First-principles data

Formula & Symmetry & Case & Functional & Remark & Result & experiment \\
\hline
clean NiAl(110) surface & - & C atom (in C2H3O; bonded to 3 H and C) of reacted acetic acid (split into C2H3O (on Al and Ni) and OH (on Al and Ni)), adsorbed at an areal density of 1.08/nm² & r2SCAN on r2SCAN+rVV10 geometries & other products may be lower & ground-state QTAIM charge of C 0.00 e; QTAIM charge of C in the presence of the core hole, including the hole's charge -1.12 e; change in adsorbate Bader electron population from the ground state to the core-hole state (overestimates electron transfer) 0.63 & - \\
an N vacancy near the interface of Si3N4 on the polar faces of Al0.25Ga0.75N & - & 2.3 Å into the amorphous Si3N4 from interface 2, the N face, (000-1), of Al0.25Ga0.75N against Si3N4, at a site bonded to 3 Si & hybrid DFT (HSE06) & one site in one model; a metastable level; a nearby site is lower; a lower state of another sort isn't counted; the defect moves or rebonds away from this site; not converged with the cell's size; this method missed its lab check; includes rebonding & Franck–Condon (vertical) charge transition level, 0 → -1, above the Al$_{0.25}$Ga$_{0.75}$N valence band edge 4.59 eV; relaxation energy after the vertical transition from charge 0 to -1 2.26 eV; Franck–Condon (vertical) charge transition level, -1 → 0, above the Al$_{0.25}$Ga$_{0.75}$N valence band edge 1.23 eV; relaxation energy after the vertical transition from charge -1 to 0 1.11 eV; ΔQ (0/-1) 10.9 amu^½ Å & - \\
bixbyite indium sesquioxide & - & Fe$_{In}$, charge 0, spin 5/2, on the In site with 6 O at a mean 2.19 Å, about C2 symmetry, nucleus: In with 6 O at 2.13 to 2.24 Å, 3.83 Å from the atom with the most spin, mean of 2 alike & hybrid DFT (HSE06) & the sign means little, as η is near 1 & quadrupolar coupling constant C$_Q$ of ¹¹⁵In -103 MHz; asymmetry parameter η 0.99 & - \\
Gd,Ge-codoped polar orthorhombic (Pca2_1) ZrO$_2$ with Gd on 12.5% and Ge on 6.25% of the cation sites and compensating vacancies on 3.12% of the O sites & - & fully relaxed Zr$_{26}$Gd$_4$Ge$_2$O$_{62}$ supercell, one special quasi-random structure & DFT (r2SCAN) & not checked against measurements; the polar phase is strongly distorted; 4f levels left out & calculated E$_g$ (counting any defect levels) 4.26 eV & - \\
anatase (titania) & - & Cl$_{i}$ & r2SCAN with HSE06 band edges & a lower state may be missing; the host's gap is unsure & trap level E$_t$ − E$_v$ (3+/1+) 1.71 eV; trap depth E$_c$ − E$_t$ (3+/1+) 1.92 eV; trap level E$_t$ − E$_v$ (1+/1-) 2.21 eV; trap depth E$_c$ − E$_t$ (1+/1-) 1.42 eV & - \\
Hf-doped InGaZnO$_4$ (R3m, 25% of In sites substituted, 3.1×10²¹ cm⁻³) & - & non-SOC calculation, crystal with distinct Ga and Zn layers, ordered array of charge-neutral dopants, undoped lattice constants from r2SCAN & LAK on r2SCAN geometries & not checked against measurements & free electrons per dopant 1 & - \\
one added water molecule (whole or as two hydroxyls) in amorphous In-Zn oxide (In:Zn = 1:1) & - & at a site beside a void where it rests at charge 0 as two hydroxyls, with O bonded to Zn at 1.95 Å, Zn at 2.12 Å, In at 2.15 Å, and O bonded to Zn at 2.01 Å, Zn at 2.14 Å, Zn at 2.23 Å & DD-PBE0 & a learned potential made the glass; not checked against measurements, and a related check on crystals missed; one site in one model; includes a lasting rearrangement of the glass & E(2 OH) − E(intact molecule) -0.19 eV & - \\
Al$_2$O$_3$ layer on the (0001) surface of Al$_{0.25}$Ga$_{0.75}$N & - & Al atom (bonded to 4 O at 1.81 to 1.95 Å and 1 N at 1.95 Å; 1.0 Å into the amorphous Al2O3 from the interface at the N face (000-1) of Al0.25Ga0.75N) in a stack & PBEsol ΔSCF on HSE06 geometries & atoms' shifts narrowly missed their lab check; one small model of the interface; the glass has partly ordered; the frozen core made Al's shifts 12% off in test molecules; includes this model's interface dipole & Al 2p BE shift (reference: mean peak position inside the Al$_{0.25}$Ga$_{0.75}$N) 1.20 eV; aluminum 2p binding energy shift excluding final-state effects, measured from the average line inside the Al$_{0.25}$Ga$_{0.75}$N 0.74 eV; screening contribution to the Al 2p binding energy shift relative to the average in the Al$_{0.25}$Ga$_{0.75}$N interior 0.46 eV & - \\
wurtzite ZnO & P63mc & Ni on Zn's site, in its lowest form at each charge & DFT (r2SCAN) & not checked against measurements & trap level E$_t$ − E$_v$ (1+/0) 0.56 eV; linear pressure coefficient of ε(+1/0) − E$_{VBM}$ -5 meV/GPa; rate of change with pressure of E$_C$ − E$_T$ for the (+1/0) level 16 meV/GPa & ZnO (P63mc): defect level below the conduction band 0.036 eV (single crystal, for Ni, donor, Ni 7.0e17 cm-3, Hall effect vs temperature) \\
(2×1)-reconstructed Si(100) with each dimer capped by one NH$_2$ and one H (NH$_2$ groups all on the same side of the row) & - & (dimethylamino)trimethylsilane adsorbed, 1.18 nm² surface unit cell, gas-phase pressure of 10 Pa & transition-state theory on r2SCAN+rVV10 & not checked against measurements & log₁₀ of the equilibrium fractional surface coverage of the undissociated molecule at 250 °C, reactions excluded -8.7 & - \\
aqueous cleavage of the Si-Si bond of SiH2-SiH2 in the ring SiH2(SiH2)3 (a cluster model of amorphous silicon) by F⁻ & - & with 3 extra explicit water molecules and 1 M etchant, via an associative route & ωB97M-V/SMD//B3LYP-D4 & this method missed its lab check & electronic energy of the reactant complex relative to the isolated reactants -38.6 kJ/mol; ΔE$_{elec}$ of TS1 (Si-F formation) vs. separated reactants -15.7 kJ/mol; electronic energy of formation of the first intermediate (adduct) from the isolated reactants -26.7 kJ/mol; E$_{elec}$ of the Si–Si cleavage transition state TS2 relative to the sum of the isolated reactant energies -22.0 kJ/mol; electronic energy ΔE of intermediate 2 (after bond scission, with a new group bound to the centre) referenced to the free reactants -38.3 kJ/mol; electronic energy of the third intermediate relative to the separated reactants (with the bond broken and a new group on the center) -35.4 kJ/mol & - \\
amorphous SiO$_2$ with free OH at a surface density of 1.4 groups/nm² & - & one impact of a neutral 25 eV H atom, incident along the normal, aimed at a point 0.1 Å from the highest Si atom, on a line that passes 1.28 Å from O at the top and 1.96 Å from H 0.1 Å above the top, slab at 0 K, at the moment of the greatest force on the projectile & PBEsol on r2SCAN geometries & not checked against measurements; the pseudopotentials make the closest collision's repulsion too low; one trajectory, not a mean; a learned potential made the glass & potential energy change ΔE$_{pot}$ from the resting slab and far-off projectile 23.47 eV & - \\
polar o-HfO$_2$ with 18.8% of the cations replaced by Yb and 4.69% of the O sites left vacant as compensation & - & fully relaxed Hf$_{26}$Yb$_6$O$_{61}$ supercell, one special quasi-random structure & HSE06 on r2SCAN+rVV10 geometries & not checked against measurements; the polar phase is strongly distorted; a more distorted form of the stress-free polar phase is lower; 4f levels left out & calculated E$_g$ (counting any defect levels) 5.66 eV & - \\
clean CoSi$_2$(111) terminated by a Si-Co-Si trilayer & - & reaction SiMe3(NMe2) → SiMe3* + NMe2* (SiMe3(NMe2) = (dimethylamino)trimethylsilane), lateral cell area: 1.10 nm² & r2SCAN+rVV10 & - & net Bader charge of the reacting Si atom at the TS 2.47 e; net Bader charge of the reacting N atom at the TS -1.45 e & - \\
atomic I adsorbed on Si-terminated C54-TiSi2(111) precovered with 8.8 Br per nm² & - & simulation cell of 1.36 nm² in the surface plane & rev-vdW-DF2 & this method missed its lab check on clean surfaces; the surface itself rearranges; the layer has a lower arrangement that the search missed; the search may have missed a lower arrangement of the layer; may include a further rebuilding of the surface; the layer is metastable & adsorption energy (negative values indicate binding) -1.80 eV; ΔE$_{ads}$ relative to the clean surface (positive = weaker adsorption) 0.66 eV & - \\
isolated system of one neutral bromine atom and one neutral osmium atom & - & lowest state identified, atoms colliding head-on, vs. initial relative kinetic energy & scalar-relativistic Hartree-Fock & not checked against measurements & classical turning point at 300 eV 0.930 angstrom; classical turning point at 1000 eV 0.686 angstrom; classical turning point at 3000 eV 0.507 angstrom & - \\